Calculated properties

CdMgSTe (space group Pmm2, orthorhombic) (-2.25% isotropic strain within the (100) plane) was studied in mBJ, where its calculated smallest valence-to-conduction band gap at the same k-point equals 1.903 eV. Hf3In2Al (space group P4/mmm) was studied in rMS-RPBEl, where its average DOS within approximately ±0.2 eV of the Fermi level equals 0.661 states/eV per atom. K2Ca2BiAs (space group P4mm, tetragonal) was studied in SevenNet-0 (machine-learned potential), where its Voigt–Reuss–Hill shear modulus equals 7.20 GPa, its Hill Young's modulus EH equals 19.22 GPa, its elastic tensor component C11 equals 29.35 GPa, its elastic tensor component C12 equals 13.89 GPa, its elastic tensor component C13 equals 14.78 GPa and its elastic tensor component C33 equals 29.07 GPa. Within r2SCAN+D4, CsKCd2Cl4Br2 (space group I4/mmm, tetragonal) is found to have a ΔHf of -1.69 eV/atom. L12-ordered CoPt3 (biaxially strained by +3% in the (001) plane, cell otherwise fixed) was studied in LDA, where its calculated energy gap equals 0.00 eV. Within SevenNet-0 (machine-learned potential), VGaF3 (space group Pm-3m, cubic) (remark: doubtful: the cell is unstable against strain in DFT) is found to have a Voigt–Reuss–Hill shear modulus of 13.28 GPa, a Hill Young's modulus EH of 37.63 GPa, a Poisson's ratio (Voigt–Reuss–Hill average) of 0.416, a longitudinal acoustic velocity (polycrystalline average) of 4.838 km/s, a polycrystalline shear wave velocity of 1.833 km/s and a Debye temperature (elastic) of 251.5 K. NaLiTeO4 (space group I-4, tetragonal) was studied in PBEsol+D3 (remark: doubtful: it relaxed to a cell whose proportions differ from the given one's by over 8%), where its ΔHf equals -1.45 eV/atom. ordered Sn0.5Ge2.5N4 (space group Pm, monoclinic) was studied in LDA, where its mean atomic volume equals 12.5 Å³/atom. Y2HfO5 (space group C2/c, monoclinic) was studied in HSE06, where its calculated energy gap equals 6.25 eV. In2B2N2SbAs (space group Cm, monoclinic) was studied in HISS, where its mean atomic volume equals 15.6 Å³/atom. CdGaAsSe (space group R3m, rhombohedral) was studied in MACE-MPA-0 (machine-learned potential), where its lowest optical phonon frequency at Γ (imaginary shown as negative) equals 46.09 cm⁻¹. Mg2NiAg (space group P4/mmm, tetragonal) was studied in SCAN+rVV10, where its ΔHf equals -0.20 eV/atom. zinc-blende BP (space group F-43m) (-3.6% biaxial strain in the (111) plane, other dimensions held) was studied in r²SCAN, where its total energy per atom referenced to zero strain equals 48.98 meV atom⁻¹ and its average in-plane normal stress (+ tensile, − compressive) equals -20.02 GPa. Within MACE-MPA-0+D3(BJ) (machine-learned potential), Li2H6PtO6 (space group P-3, trigonal) (biaxially strained by -2.25% in the (0001) plane, cell otherwise fixed) is found to have a total energy per atom referenced to zero strain of 3.279 meV atom⁻¹ and an average in-plane normal stress (+ tensile, − compressive) of -3.376 GPa. TiRuV2N4 (space group P3m1, trigonal) was studied in HSE06, where its average DOS within approximately ±0.2 eV of the Fermi level equals 0.428 states/eV per atom. Within HSE12s, PtAl4Sn (space group P4/mmm, tetragonal) is found to have a calculated energy gap of 0.00 eV. NbV2C2 (space group R-3m, rhombohedral) was studied in PBEsol, where its bulk resistivity at room temperature equals 16.6 μΩ-cm. Within LDA, CaLuS2 (space group P4/mmm, tetragonal) is found to have a lowest optical phonon frequency at Γ (imaginary shown as negative) of 113.3 cm⁻¹. Within PBEsol, Mg2CdO3 (space group P-3m1, trigonal) (at a pressure of 2 GPa) is found to have a calculated energy gap of 2.09 eV. Within PBEsol, tricalcium dinitride (space group P-3m1, trigonal) (remark: without LO-TO splitting) is found to have a highest Γ-point phonon frequency of 410 cm⁻¹. CaSb2TiO6 (space group R3, rhombohedral) was studied in DD-r2SCANH+SOC, where its calculated energy gap equals 5.02 eV. Within PET-OMat-S (machine-learned potential), AcTlSe2 (space group R-3m, rhombohedral) is found to have a ΔHf of -1.45 eV/atom. Within AM05, TaPt (space group Pmma, orthorhombic) is found to have an average DOS within approximately ±0.4 eV of the Fermi level of 0.757 states/eV per atom. gallium orthoniobate (space group C2/m, monoclinic) (+3% isotropic strain within the (010) plane) was studied in PBEsol, where its calculated smallest valence-to-conduction band gap at the same k-point equals 3.901 eV.